Simulation summary

Formula  Method  Remark  Resistance-area product [fΩ m²]  Mean reflection coefficient for electrons arriving from the (771) grain [%]  Mean reflection coefficient for electrons arriving from the ($\bar{5}$$\bar{5}$7) grain [%]  Landauer conductance per unit area [×10¹⁵ S/m²]
Σ9 (771)/(-5-57)[1-10] asymmetric tilt grain boundary in rock-salt TiN  PBEsol + Landauer transport  the same calculation in r2SCAN missed its lab check on pure metals' clean boundaries; a lower structure may exist  1.37  63.2  64.5  0.4646